PBEsol gives In6PAs5 (P3m1) (-2.4% biaxial strain in the (0001) plane) an atomic volume of 26.8 Å3/atom.